Calculated properties

| crystal | case | theory | remark | impurity segregation energy at the most favourable site with respect to a substitutional lattice site in bulk IrAl (negative = exothermic) [eV] |
|---|---|---|---|---|
| Mg substituting for Ir at the Σ3 (112)[1-10] symmetric tilt grain boundary in IrAl with the CsCl structure | one solute atom per 0.88 nm² | r²SCAN | not checked against measurements | -0.89 |